Computed values

InPdSc<sub>2</sub> [P4/mmm, No. 123]
functional: r2SCAN meta-GGA
electrons per atom (filled shells, In 5p): 2.5
band centre from the Fermi level (filled shells, In 5p): -2.54 eV

Mn<sub>4</sub>MoTa [F-43m, No. 216]
functional: r2SCAN meta-GGA
electrons per atom (filled shells, Ta 5d): 4.1
band centre from the Fermi level (filled shells, Ta 5d): -2.19 eV
electrons per atom (filled shells, Mo 4d): 5.5
band centre from the Fermi level (filled shells, Mo 4d): -2.02 eV
electrons per atom (filled shells, Mn 3d): 5.7
band centre from the Fermi level (filled shells, Mn 3d): -2.92 eV

VAgRb<sub>2</sub>Se<sub>4</sub> [Fddd, No. 70]
functional: r²SCAN+rVV10
electrons per atom (filled shells, Rb 4p): 6.0
band centre from the valence band top (filled shells, Rb 4p): -10.66 eV
electrons per atom (filled shells, Ag 4d): 9.7
band centre from the valence band top (filled shells, Ag 4d): -3.86 eV
electrons per atom (filled shells, V 3d): 3.8
band centre from the valence band top (filled shells, V 3d): -2.27 eV

TaURbO<sub>6</sub> [Imma, No. 74]
functional: r2SCAN meta-GGA
electrons per atom (filled shells, Ta 5d): 2.3
band centre from the valence band top (filled shells, Ta 5d): -3.61 eV
electrons per atom (filled shells, O 2p): 4.7
band centre from the valence band top (filled shells, O 2p): -2.19 eV

Cr6P4U [P-6m2, No. 187]
functional: r2SCAN meta-GGA
electrons per atom (filled shells, U 6d): 2.9
electrons per atom (filled shells, U 5f): 3.0
band centre from the Fermi level (filled shells, U 5f): -0.68 eV
electrons per atom (filled shells, Cr 3d): 5.2
band centre from the Fermi level (filled shells, Cr 3d): -2.29 eV
electrons per atom (filled shells, P 3p): 3.6

La<sub>2</sub>SeS [R-3m, No. 166]
functional: r²SCAN+rVV10
electrons per atom (filled shells, La 5d): 2.1
electrons per atom (filled shells, La 4f): 0.2
band centre from the Fermi level (filled shells, La 4f): -2.38 eV
electrons per atom (filled shells, Se 4p): 4.5
band centre from the Fermi level (filled shells, Se 4p): -4.28 eV
electrons per atom (filled shells, S 3p): 4.4

InMgLa [P-62m, No. 189]
functional: r2SCAN meta-GGA
electrons per atom (filled shells, In 5p): 2.9
band centre from the Fermi level (filled shells, In 5p): -1.56 eV

C<sub>12</sub>H<sub>12</sub>Cl<sub>2</sub>GaN [P2<sub>1</sub>, No. 4]
functional: r²SCAN+rVV10
electrons per atom (filled shells, N 2p): 3.2
band centre from the valence band top (filled shells, N 2p): -5.38 eV
electrons per atom (filled shells, H 1s): 0.7
band centre from the valence band top (filled shells, H 1s): -5.43 eV
electrons per atom (filled shells, Ga 4s): 0.9
band centre from the valence band top (filled shells, Ga 4s): -7.13 eV

VNb<sub>8</sub> [I4/mmm, No. 139]
functional: r2SCAN meta-GGA
electrons per atom (filled shells, Nb 4d): 4.3
band centre from the Fermi level (filled shells, Nb 4d): -1.69 eV
electrons per atom (filled shells, V 3d): 3.8
band centre from the Fermi level (filled shells, V 3d): -1.44 eV

In<sub>4</sub>AgPt [P4/mmm, No. 123]
functional: r2SCAN meta-GGA
electrons per atom (filled shells, Pt 5d): 9.0
band centre from the Fermi level (filled shells, Pt 5d): -3.50 eV
electrons per atom (filled shells, Ag 4d): 9.7
band centre from the Fermi level (filled shells, Ag 4d): -5.63 eV
electrons per atom (filled shells, In 5s): 1.2
band centre from the Fermi level (filled shells, In 5s): -5.67 eV

MnNi12In3 [P4/mmm]
functional: r2SCAN meta-GGA
electrons per atom (filled shells, In 5p): 2.5
band centre from the Fermi level (filled shells, In 5p): -4.06 eV

RuCuF<sub>5</sub> [Imm2, No. 44]
functional: r2SCAN meta-GGA
electrons per atom (filled shells, Cu 3d): 9.4
band centre from the Fermi level (filled shells, Cu 3d): -1.52 eV
electrons per atom (filled shells, Ru 4d): 5.8
band centre from the Fermi level (filled shells, Ru 4d): -3.43 eV
electrons per atom (filled shells, F 2p): 5.6
band centre from the Fermi level (filled shells, F 2p): -5.76 eV

AuFe<sub>4</sub>Zr<sub>5</sub> [P4/mmm, No. 123]
functional: r2SCAN meta-GGA
electrons per atom (filled shells, Zr 4d): 3.2
band centre from the Fermi level (filled shells, Zr 4d): -2.09 eV
electrons per atom (filled shells, Fe 3d): 6.8
band centre from the Fermi level (filled shells, Fe 3d): -1.85 eV
electrons per atom (filled shells, Au 5d): 9.5
band centre from the Fermi level (filled shells, Au 5d): -5.35 eV

GaAu<sub>6</sub>Cu [I4/mmm, No. 139]
functional: r2SCAN meta-GGA
electrons per atom (filled shells, Ga 4p): 2.6
band centre from the Fermi level (filled shells, Ga 4p): -4.57 eV

ScLaGe [I4/mmm, No. 139]
functional: r2SCAN meta-GGA
electrons per atom (filled shells, Ge 4s): 1.4
band centre from the Fermi level (filled shells, Ge 4s): -8.13 eV
electrons per atom (filled shells, Ge 4p): 3.2
band centre from the Fermi level (filled shells, Ge 4p): -1.93 eV

Tl2AgCdBr5 [Cmc21]
functional: r²SCAN+rVV10
electrons per atom (filled shells, Tl 6s): 2.0
band centre from the valence band top (filled shells, Tl 6s): -3.74 eV
electrons per atom (filled shells, Tl 6p): 0.9
electrons per atom (filled shells, Ag 4d): 9.9
band centre from the valence band top (filled shells, Ag 4d): -2.21 eV
electrons per atom (filled shells, Cd 4d): 10

Ba2(H2PO3)2(C2O4) [C2/c]
functional: r²SCAN+rVV10
electrons per atom (filled shells, P 3p): 1.5
band centre from the valence band top (filled shells, P 3p): -5.16 eV
electrons per atom (filled shells, O 2p): 5.0
band centre from the valence band top (filled shells, O 2p): -2.79 eV

Ba3PtO5 [P4/mbm]
functional: r2SCAN meta-GGA
electrons per atom (filled shells, Ba 5p): 5.9
band centre from the Fermi level (filled shells, Ba 5p): -11.56 eV
electrons per atom (filled shells, Pt 5d): 7.7
band centre from the Fermi level (filled shells, Pt 5d): -4.12 eV
electrons per atom (filled shells, O 2p): 5.1
band centre from the Fermi level (filled shells, O 2p): -2.48 eV

AlGaZnTa [I-4m2, No. 119]
functional: r2SCAN meta-GGA
electrons per atom (filled shells, Ta 5d): 4.5
band centre from the Fermi level (filled shells, Ta 5d): -2.07 eV
electrons per atom (filled shells, Zn 3d): 9.9
band centre from the Fermi level (filled shells, Zn 3d): -7.31 eV
electrons per atom (filled shells, Ga 4s): 1.1
band centre from the Fermi level (filled shells, Ga 4s): -6.72 eV

TiCoIn [Cmcm]
functional: r2SCAN meta-GGA
electrons per atom (filled shells, In 5p): 2.2
band centre from the Fermi level (filled shells, In 5p): -3.55 eV

Rb2Si2O5 [C2/c]
functional: r2SCAN meta-GGA
electrons per atom (filled shells, Rb 4p): 6.0
band centre from the valence band top (filled shells, Rb 4p): -8.92 eV
electrons per atom (filled shells, Si 3p): 1.0
band centre from the valence band top (filled shells, Si 3p): -4.57 eV
electrons per atom (filled shells, O 2p): 5.2
band centre from the valence band top (filled shells, O 2p): -2.49 eV

C15H18N4O2 [P-1]
functional: r²SCAN+rVV10
electrons per atom (filled shells, N 2p): 3.3
band centre from the valence band top (filled shells, N 2p): -4.69 eV

Ba3GeO [I4/mcm]
functional: r²SCAN+rVV10
electrons per atom (filled shells, O 2p): 5.3
band centre from the valence band top (filled shells, O 2p): -3.79 eV

HfAg<sub>2</sub>Te<sub>3</sub> [P2<sub>1</sub>/m, No. 11]
functional: r²SCAN+rVV10
electrons per atom (filled shells, Ag 4d): 9.8
band centre from the valence band top (filled shells, Ag 4d): -5.10 eV
electrons per atom (filled shells, Hf 5d): 2.9
band centre from the valence band top (filled shells, Hf 5d): -3.12 eV
electrons per atom (filled shells, Te 5s): 1.8
band centre from the valence band top (filled shells, Te 5s): -11.49 eV